Simulation summary

gaseous GaCl2(OiPr) (name: dichloro(isopropoxo)gallium) was studied in binary-encounter-Bethe (BEB) theory on Hartree-Fock orbitals with an ωB97M-V threshold (remark: not checked against measurements), where its total ionization cross section at an incident electron energy of 12 eV equals 0.143 Å², its total ionization cross section at an incident electron energy of 15 eV equals 1.39 Å², its total ionization cross section at an incident electron energy of 20 eV equals 5.27 Å², its total ionization cross section at an incident electron energy of 30 eV equals 11.0 Å², its total ionization cross section at an incident electron energy of 50 eV equals 16.0 Å² and its total ionization cross section at an incident electron energy of 70 eV equals 17.3 Å². A Ga atom (bonded to 4 O; 3.77 Å from the defect) at an O vacancy (charge 0; the missing O was bonded to 2 In and 1 Ga; nearest metals Ga at 1.7 Å, In at 2.0 Å, In at 2.5 Å, Zn at 2.9 Å and In at 3.0 Å) in amorphous InGaZnO4 (cooled at 270 K/ps) was studied in DFT-r2SCAN (remark: such values missed their lab check; a learned potential made the glass), where its C_Q (e²qQ/h) of ⁷¹Ga equals 14.8 MHz and its ηQ equals 0.75. A Si monovacancy in α-quartz SiO2 (charge -3, spin 1/2, about C1 symmetry, nucleus: O with 2 Si at 1.61 to 1.62 Å, part of the defect, 3.55 Å from the atom with the most spin) was studied in r2SCAN on HSE06 geometries (remark: HSE06, which gave the structure, may spread the hole too far), where its ¹⁷O nuclear quadrupole coupling e²Qq/h equals -5.79 MHz and its N↑ − N↓ in the atom's Voronoi cell equals -0.001 electrons. The reaction Si-H + CH3OH → Si-OCH3 + H2 of one molecule with one Si-H bond in Si36N22C28H54 model of a-SiCN:H at 39 at% H (single typical site, bond length 1.5 Å, target Si coordination: 1 H, 1 N, 2 C, leaving H coordination: 1 Si) was studied in rev-vdW-DF2 on r2SCAN+rVV10 geometries (remark: not checked against measurements; the glass is a bond-switching model), where its reactant complex energy with respect to the isolated molecule and the empty glass equals -0.59 eV. Within detailed balance with unit sticking on rev-vdW-DF2, CH3F adsorbed on Co/Si-terminated CoSi(100) (remark: this method missed its lab check on binding energies) is found to have a log10 of the desorption rate constant in s⁻¹ at 200 °C of 11.6, a log10 of the desorption rate constant in s⁻¹ at 300 °C of 12.1 and a log10 of the desorption rate constant in s⁻¹ at 400 °C of 12.4. Within DFT (LDA), wurtzite GaN:Si with 18.8% cation-site substitution and 6.25% of cation sites vacant for charge compensation (σ = 0, Ga36Si9N48 SQS (one configuration), homogeneous P reversal, wurtzite → h-BN-like → inverted wurtzite) (remark: the same calculation in r2SCAN+rVV10 missed its lab check; real films switch at far lower fields) is found to have an intrinsic switching field from the maximum slope of the energy path, forward of 41.1 MV/cm and an intrinsic coercive field for backward switching, from the steepest slope of the energy path of 42.4 MV/cm. SiCl2I2* on tetragonal MoSi2(110) (Mo/Si termination) was studied in RPBE//rev-vdW-DF2 (remark: the same calculation in rev-vdW-DF2 missed its lab check), where its adsorption energy ΔE_ads (exothermic negative) equals -1.15 eV and its formation energy ΔEf with respect to gaseous HCl, SiH4, HI and H2 equals -3.64 eV. the reaction BH2OC(CF3)(CHC(CF3)(O))* → hfac* + BH2* on Rh(111) (hfac: hexafluoroacetylacetonate) was studied in harmonic transition-state theory on RPBE//rev-vdW-DF2 (remark: the barrier may be far too high, as the path may not begin at the reactant's lowest pose), where its base-10 logarithm of the per-site reverse rate constant in s⁻¹ at 300 °C and unit coverages equals 6.8 and its common logarithm of the reaction probability per molecule striking the surface from the gas at 300 °C equals -10.3. Substitutional Li in c-Si (defect density 1e20 cm-3, -1 charge state, 2 unpaired spins, 300 K, BTE-RTA, electron-phonon scattering not included) was studied in r2SCAN + T-matrix and Boltzmann transport (remark: this method missed its lab check on dopants that give free carriers; leaves out scattering by the defect's spin or reorientation; rough, as its electronic state depends on the k-points; rough, as an atom is too loosely held to be harmonic), where its 50% accumulation frequency of the lattice thermal conductivity equals 3.5 THz and its MFP below which phonons contribute 50% of the lattice thermal conductivity equals 56 nm. Within PBEsol on r2SCAN geometries, an extra Zn atom in amorphous SiO2 of low density (mean over cells' lowest sites) (remark: not checked against measurements; the glass is a bond-switching model) is found to have a (0/2+) defect level above the top of the valence band of 1.98 eV. wurtzite GaN with Ca on 16.7% of the cation sites and Ti on 16.7% of the cation sites ((0001) film at -2% biaxial strain, one quasi-random Ga32Ca8Ti8N48 cell, single domain) was studied in DFT-r2SCAN (remark: not checked against measurements), where its elastic constant C11 equals 276 GPa, its elastic constant C12 equals 139 GPa, its elastic constant C13 equals 115 GPa, its elastic constant C33 equals 274 GPa and its elastic constant C44 equals 60 GPa. A C atom (in C6H18HfN3O3; bonded to 2 H, N and O) of the adsorbed product of the step O-Hf(NMe2)3* + O3 → O-Hf(NMe2)2(NMeCH2-OOOH)* (earlier: Hf(NMe2)4 binds at O-H and loses NMe2 as HNMe2) on hydroxylated m-HfO2(-111) with terminal and bridging OH coverages of 2.3 and 2.3 nm⁻² (surface concentration Γ = 0.76 nm⁻²) was studied in r2SCAN ΔSCF on r2SCAN+rVV10 geometries (remark: not checked against measurements; the product may have lower forms), where its C 1s binding energy shift relative to C bonded to 3 H and one N in gas-phase TDMAH equals 0.75 eV, its C 1s binding-energy shift excluding final-state relaxation (reference: C bonded to 3 H and N in the gas-phase Hf(NMe2)4 precursor) equals 1.96 eV and its C 1s BE shift, final-state part (ref. C bonded to 3 H and N in TDMAH gas) equals -1.21 eV.